Simulation summary

Q: What does r²SCAN give for Y8Ni2S [C2/m]?
A: The average Bader volume per Y atom is 25.3 Å^3, the average Bader volume per Ni atom is 33.8 Å^3 and the average Bader volume per S atom is 27.0 Å^3.

Q: What does r2SCAN+U give for CaMn4O8 [C2/m]?
A: The band-gap shift per unit pressure is -31.8 meV/GPa, the calculated volumetric deformation potential of the energy gap is 2.47 eV, the calculated change in the smallest direct energy gap per unit volumetric strain is 0.75 eV, the logarithmic volume derivative of the magnetic moment is 0.18 and the hydrostatic bulk modulus is 77.8 GPa.

Task: estimate the r2SCAN+rVV10 result for C14H26N4O8S [P1].
Answer: nearest-neighbour H–N distance 1.02 Å, nearest-neighbour C–H distance 1.08 Å, nearest-neighbour C–O distance 1.21 Å and nearest-neighbour O–S distance 1.43 Å

Task: estimate the r²SCAN result for La2Ir4AuSb3 [P-4m2].
Answer: unscreened Drude plasma energy 2.96 eV, smallest eigenvalue of the unscreened plasma frequency tensor 2.02 eV, energy of the lowest plasmon mode 13.96 eV, solar absorptance αs (opaque) 49 %, luminous transmittance of a 10 nm thick film 26 % and energy width ΔE of the hyperbolic window 0.00 eV

Q: What does r2SCAN+rVV10 give for Ba6AgI5 [C2/m]?
A: The calculated fundamental gap including spin–orbit effects is 0.00 eV.

Task: estimate the r2SCAN + spin-orbit coupling result for SiTe2 [P21/c].
Answer: spin-orbit-induced spin splitting in the valence band 0.00 meV, spin-splitting coefficient αVB 0.00 eV Å, conduction-band spin splitting 0.00 meV and conduction-band spin-splitting constant α 0.00 eV Å

Task: estimate the r²SCAN result for Nb5Cr4Mn [P4/mmm].
Answer: ħω_p 5.87 eV, RMS Fermi velocity 5.03 ×10⁵ m/s, product of resistivity and mean free path 7.84 ×10⁻¹⁶ Ω m², lowest free-carrier plasma energy 5.06 eV, largest intraband plasma frequency 6.24 eV and ρλ product along the best axis 6.84 ×10⁻¹⁶ Ω m²

Task: estimate the r2SCAN+rVV10 result for (NO2)BF4 [P2_1/c].
Answer: occupation n_2p per F atom 5.6 and occupied F 2p band centre relative to the VBM -1.67 eV

Task: estimate the r²SCAN result for Pb5Ga3F19 [I4cm].
Answer: nearest-neighbour Ga–F distance 1.86 Å and nearest-neighbour Pb–F distance 2.34 Å

Q: What does r²SCAN give for Ba2Ag5Ge3 [P-4m2]?
A: The ε2 at 3 eV excluding the intraband (Drude) term is 9.9 and the ε2 at 5 eV excluding the intraband (Drude) term is 5.2.

Q: What does r2SCAN + spin-orbit coupling give for Ca3BeON2 [P4/mmm]?
A: The r2SCAN+SOC band gap is 1.72 eV.

Task: estimate the r²SCAN result for YTiTaO6 [P-31c].
Answer: enthalpy of formation -3.45 eV atom⁻¹

Q: What does r2SCAN+rVV10 shifted to the HSE06 gap give for C24H44N2O4 [P-1]?
A: The refractive index in the long-wavelength limit is 1.59, the electronic contribution to the dielectric constant is 2.53, the n at 589 nm is 1.61, the birefringence in the long-wavelength limit is 0.121, the birefringence at 589 nm is 0.131 and the Abbe number is 53.

Q: What does r²SCAN give for Y3Ni2Sn2 [Immm]?
A: The enthalpy of formation is -0.62 eV atom⁻¹.

Task: estimate the r²SCAN result for RuZnSi4 [I4/mcm].
Answer: 450 nm reflectance 51 %, 550 nm reflectance 57 %, 633 nm reflectance 56 % and 650 nm reflectance 55 %

Q: What does r2SCAN+rVV10 give for Tl2TbBiSe4 [P2/m] (remark: 4f levels left out)?
A: The calculated min. direct gap is 1.39 eV.